Calculated properties

According to ωB97M-V//r2SCAN+rVV10, the reaction [C5H7O2]* + HfCp2Me2 → Me* + [C5H7O2]Hf(C5H5)2Me* (HfCp2Me2 = bis(cyclopentadienyl)dimethylhafnium) at a full inhibitor layer of acetylacetone (enol) (bound by Hacac + OH* → C5H7O2* + H2O; 3.3 per nm²), less one molecule per cell, on non-crystalline HfO2 with 6.7 surface OH groups per square nanometer (in-plane cell area 1.19 nm²) (remark: not checked against measurements; a product has no bond to the surface, and might desorb; one patch of a glass that a learned potential made) has a ΔEr for forming the adsorbed products from the non-interacting reactants of -0.04 eV.
According to rev-vdW-DF2, the decomposition of surface-bound CHCHC(O)CHCC to surface-bound CCHC(O)CHCC and hydrogen adatom on Rh(211) (remark: not checked against measurements) has a reaction energy relative to isolated adsorbed species, without coadsorbate interactions of -0.26 eV.
At the r2SCAN+rVV10 level, initially bare Si0.5Ge0.5(100), with buckled dimers (p(2×2)), after adsorbing 6.5 F per nm² (1.23 nm² slab cell) (remark: a rebuilt layer, which a real surface needn't reach; one random arrangement of the alloy; this method missed its lab check on level shifts) shows a highest occupied energy level in the top half of the slab with respect to vacuum of -5.95 eV and a conduction band minimum of the slab's upper half relative to vacuum of -5.20 eV.
According to r2SCAN-D4//ωB97X-D3(BJ), dissociative electron attachment to gas-phase GeH3F yielding F⁻ and GeH3 (remark: not checked against measurements) has a 0 K thermochemical limit for the reaction of 1.97 eV.
According to LC-ωPBE-D3(BJ)/SMD//B3LYP-D4, Ge-Si bond breaking by H2O in the water-solvated GeH(SiH3)2-SiH3 cluster model of SiGe (model with 3 extra explicit waters, reacting directly in pure water without forming an adduct) (remark: this method missed its lab check; the change with temperature is unreliable; ωB97M-V's barriers for Ge and SiGe are far above those from measured etch rates) has a log10(k_Eyring/s⁻¹) per bond at 80 °C in pure water of -18.8 and a log10(k_Eyring/s⁻¹) per bond at 160 °C in pure water of -14.4.
At the r2SCAN + transition-state theory with a kT/h prefactor level, an O vacancy near the interface of amorphous Al2O3 on amorphous InGa3Zn2O8 (6.7 Å into the amorphous InGa3Zn2O8 from interface 2, total charge +1, reaction: H in the O vacancy → the vacancy + H on a nearby anion) (remark: one path at one site in one model; an end point may not be fully relaxed; more than one step, with one saddle converged; the path dips below its end; the products have a lower arrangement; not checked against measurements) shows a log10(k_rev/s⁻¹) with zero-point energy correction at 125 °C of -4.4 and a log10(k_rev/s⁻¹) with zero-point energy correction at 400 °C of 2.9.
At the transition-state theory with Eckart tunneling on PW6B95-D3(BJ)//ωB97X-D3(BJ) level, the gas-phase ligand exchange SiHCl3 + SiH3N(CH3)2 → SiHCl2N(CH3)2 + SiH3Cl (remark: not checked against measurements; part of the path wasn't followed, so the barrier may be higher) shows a decadic logarithm of the reaction rate constant in cm³ per molecule per second at 100 °C in the high-pressure limit of -22.9, a decadic logarithm of the reaction rate constant in cm³ per molecule per second at 200 °C in the high-pressure limit of -21.4, a decadic logarithm of the reaction rate constant in cm³ per molecule per second at 300 °C in the high-pressure limit of -20.4 and a decadic logarithm of the reaction rate constant in cm³ per molecule per second at 400 °C in the high-pressure limit of -19.7.
According to DFT-r2SCAN, P on As's site at the coherent twin boundary on (111) in InAs (F-43m) (rotational twin, charge state 0) (remark: not checked against measurements) has an E_seg at the site nearest the fault plane, negative for binding of 0.002 eV, a minimum segregation energy among sites near the fault, negative if attractive of -0.001 eV and a change in fault energy per 1% of sites, estimated for a dilute random solid solution of 0.0 mJ/m².
At the PBEsol ΔSCF on r2SCAN+rVV10 geometries level, a surface Ir atom (bonded to 9 Ir, and to Mo of the adsorbate; level with the adsorbate-free surface's top heavy atom; one of 2 alike) beside reacted Mo(CO)6 (split into C4MoO4 (on Ir) and 2 × CO (on Ir)) on clean Ir(111) surface (adsorption density 0.98 nm⁻²) (remark: its lab check passed, but had no case like this; other products may be lower) shows an Ir 4f7/2 BE (vs. EF, one-point calibration to experiment) of 60.40 eV and an Ir 4f7/2 CLS relative to the substrate component of -0.41 eV.
At the a mean-field microkinetic model on optB88-vdW//rev-vdW-DF2 (worse than guessing on published processes) level, the three-step Co(Me-AMD)2/SiHCl3/H2 thermal ALD process for CoSi2 on Si-terminated CoSi2(111) (doses: 10 Pa for 2 s then 100 Pa for 10 s then 100 Pa for 10 s, with 5 s purges, Me-amd: N,N'-dimethylacetamidinate) (remark: this model missed its lab check; growth from the precursor alone may be false; the precursor already loosens a ligand as it lands; the model has no sink for the precursor's carbon, so any that stays limits growth; saturation is unsure, as dense layers rebuild the surface; no growth of CoSi2, with solid C favoured; that may be false, as this functional puts deposition too far uphill) shows a net growth per cycle (GPC) of Co at 100 °C of 0.00 atoms/nm² and a net growth per cycle (GPC) of Si at 100 °C of 0.00 atoms/nm².
At the DFT-r2SCAN level, a Ga atom (bonded to 4 O; 3.70 Å from the defect) at interstitial H (charge -1; as H on metal; nearest metals Ga at 1.5 Å, Ga at 2.5 Å, Ga at 2.6 Å, Zn at 3.2 Å and Ga at 3.4 Å) in low-density amorphous structure of InGaZnO4 at 5.53 grams per cubic centimetre (remark: such values missed their lab check; a learned potential made the glass; usually not the lowest form at this charge; includes a lasting rearrangement of the glass) shows a C_Q (e²qQ/h) of ⁷¹Ga of 16.7 MHz and a quadrupole asymmetry parameter η of 0.36.
According to B2GP-PLYP-D3(BJ)//ωB97X-D3(BJ), gaseous AsCl2(OEt) (name: dichloro(ethoxy)arsine) (remark: not checked against measurements; the ion is at best metastable) has an adiabatic ionization energy of 9.81 eV.
At the r2SCAN+rVV10//rev-vdW-DF2 level, the decomposition of surface-bound WOCl2 to surface-bound WOCl and chlorine adatom on W(110) (remark: this method puts whole depositions too far uphill) shows a reaction energy relative to isolated adsorbed species, without coadsorbate interactions of -0.91 eV.
According to TASK on r2SCAN+rVV10 geometries, 2H-WS2 (space group P63/mmc) with N replacing 2.08% of the S atoms (7.7×10²⁰ cm⁻³) (neutral dopants periodically arranged in the layered bulk, cell fixed to the undoped r2SCAN+rVV10 one, spin-orbit interaction omitted) (remark: not checked against measurements) has an energy of the conduction valley at 0.25 of the way from K to H relative to the band edge (undoped host) of 0.023 eV and a change on doping in the energy of the conduction valley at 0.25 of the way from K to H relative to the band edge of -0.088 eV.
According to r2SCAN+rVV10, SiH4 on a free-standing WS2 monolayer (0.72 intact molecules per nm²) has a surface deformation energy of 0.00 eV, a deformation energy of the adsorbate of 0.00 eV, an E_int between the deformed adsorbate and surface of -0.18 eV, a nonlocal vdW term of the adsorption energy of -0.13 eV, an adsorption ΔZPE of 0.03 eV and a maximum harmonic frequency of the adsorbate of 2231 1/cm.
At the r2SCAN on PBEsol geometries level, amorphous PdSi (melt-quenched) (remark: a learned potential made the glass) shows a rough relative contribution of palladium to the PDOS at the Fermi level of 74 % and a rough relative contribution of silicon to the PDOS at the Fermi level of 26 %.